When Ag2Sn2Te3 (P21/c) is calculated with r²SCAN+rVV10, the average volume per atom is 29 A^3/atom.
We ran r²SCAN+rVV10 on chalcopyrite MgSiAs2 (I-42d) and found that its average volume per atom is 23 A^3/atom.
When Ca4HoAl15 (#166) is calculated with PBEsol, the average volume per atom is 19 A^3/atom.
When YNi2B2C (I4/mmm) is calculated with r2SCAN, the average volume per atom is 11 A^3/atom.
When CaMgSn3O8 (#186) is calculated with HSE06, the average volume per atom is 13 A^3/atom.
When ZrNbSe2 (P-6m2) is calculated with r2SCAN, the average volume per atom is 19 A^3/atom.
When In7Ir9S24 (R3) is calculated with r²SCAN+rVV10, the average volume per atom is 19 A^3/atom.
We ran r2SCAN on La2Si2As2P3H (#4) and found that its average volume per atom is 21 A^3/atom.
When SrB4S7 (#31) is calculated with r2SCAN, the average volume per atom is 16 A^3/atom.
We ran r²SCAN+U+rVV10 on Co3Si2O5Cl4 (#157) and found that its average volume per atom is 15 A^3/atom.
We ran r2SCAN on Li18ZnNi3Mn4(CO3)8F18 (#2) and found that its average volume per atom is 9 A^3/atom.
We ran r2SCAN on half-Heusler MnAuSn and found that its average volume per atom is 21 A^3/atom.